DFT results

Formula, Symmetry, System, Functional, Remark, Result
Hf2Se6Ta, "R-3, rhombohedral", "2D form, 2L", v2-sregTM, -, work function φ 5.02 eV
baddeleyite-type NOTa, -, "rhenium substituting for tantalum (Re_Ta), 1/8 substitution", LDA, -, calculated HOMO-LUMO gap 0.035 eV
Zr4RhCu3, R-3m, "Pt substituting for Rh, 1 in 4", r2SCAN, -, substitutional energy -0.47 eV
FeNi5PdPt, "Amm2, orthorhombic", -, PBEsol, "doubtful: the average over energy may be far from the value at the Fermi level itself, and can even change the other way", electron spin polarization in an energy window around EF -48.81 %
FeGeRh2, "I4/mmm, tetragonal", -, WC, -, average DOS within approximately ±0.2 eV of the Fermi level 0.717 states/eV per atom; mean magnitude of the group velocity on the Fermi surface 3.184 10⁵ m/s; electron spin polarization in an energy window around EF -56.32 %; highest spin moment of any atom 2.996 μB
YbZnPb, -, "(10-10) film, about 8 Å thick", TM, -, work function φ 4.18 eV
AlAuHf, "P31m, trigonal", "neutral missing hafnium atom (V_Hf), 27 atoms per supercell, pure elements as reference", r2SCAN, -, energy of formation 2.53 eV
GeO4Sr2, "Fddd, orthorhombic", "gallium substituting for germanium (Ga_Ge), 1/4 substitution", PBEsol, -, calculated widest DOS gap near the Fermi level EF 3.397 eV; calculated HOMO-LUMO gap 0.000 eV
YInSe3, P21/m, -, SevenNet-0 (machine-learned potential), -, volume per atom 32.2 Å3/atom
MoP2, "Cmc2_1, orthorhombic", "lutetium substituting for molybdenum (Lu_Mo), 1/12 substitution", PBEsol, -, substitutional energy 0.65 eV
AuZn4Zr, "P6/mmm, hexagonal", "neutral missing zirconium atom (V_Zr), calculated in a cell of 36 atoms", HSE06, -, average DOS within approximately ±0.4 eV of the Fermi level 0.320 states/eV per atom
AlNbO4, "I4_1md, tetragonal", -, SevenNet-0 (machine-learned potential), -, GH 96.46 GPa; polycrystalline Young's modulus (Hill) 250.4 GPa; elastic stiffness coefficient c11 363.5 GPa; elastic stiffness coefficient c12 70.93 GPa; elastic stiffness coefficient c13 152.2 GPa; elastic stiffness coefficient c33 407.7 GPa
CaMgGa2Al, -, "(100) film, about 11 Å thick", PBEsol, -, work function φ 3.94 eV
Fe2Ni3Pt3, "F222, orthorhombic", "neutral nickel antisite on the platinum site (Ni_Pt) (next to 4 Fe, 4 Ni and 4 Pt), 32 atoms per supercell, pure elements as reference", r²SCAN+rVV10, -, energy of formation 0.32 eV
SSe3TaW, "Cm, monoclinic", "bromine substituting for selenium (Br_Se) (site 1 of 6), 1/12 substitution", rVV10, -, substitutional energy -0.70 eV
Ni3Ta, -, "(0001) surface slab, ~13 Å thick, outermost Ni replaced by Cu", HSE12, -, work function φ 4.68 eV
InPd3(0001) surface, "P6_3/mmc, hexagonal", d_slab = 11.3 Å, PBEsol, -, surface formation energy 1.43 J m-2
Cr4Mo(110) surface, "I4/m, tetragonal", d_slab = 9.1 Å, r²SCAN+rVV10, doubtful: it includes the strain energy of another functional's geometry, surface formation energy 3.85 J m-2
AuCuIn4, "P4/mmm, tetragonal", "neutral missing copper atom (V_Cu), calculated in a cell of 24 atoms", LDA, -, average DOS within approximately ±0.4 eV of the Fermi level 0.357 states/eV per atom
RbSe2Ti, "C2/c, monoclinic", -, LDA, doubtful: it includes the strain energy of another functional's geometry, formation energy -1.15 eV atom⁻¹
As4La5P(010) surface, "Immm, orthorhombic", d_slab = 12.2 Å, r²SCAN+D3(BJ)-ATM, doubtful: the gap is so narrow that the bands may be crossed or inverted, calculated minimum direct energy gap 0.085 eV
Al3GeSc2Si, "Cm, monoclinic", -, SevenNet-0 (machine-learned potential), -, formation energy -0.50 eV atom⁻¹
Hf3O8Zr, "Pm, monoclinic", "nitrogen substituting for oxygen (N_O) (site 2 of 8), 1/16 substitution", GW (G0W0@r²SCAN), -, calculated HOMO-LUMO gap 2.118 eV
CaPZn(001) surface, "C2/m, monoclinic", d_slab = 6.3 Å, HSE06, -, electron affinity χ 1.80 eV